We ran rev-vdW-DF2//r²SCAN+rVV10 on the etch step (*O)2SiF2 + HF(g) + NH3(g) → (*O)SiF3 + *OH + NH3(g) (HF breaking the Si-O back bond, with NH3 as the proton's relay) on fluorine-terminated (0001) surface of α-quartz SiO₂ (9.7 F atoms per nm²) (1.44 nm² cell) (remark: not checked against measurements; a better way to the gas may need less) and found that its desorption energy E_des of the volatile product is 0.70 eV.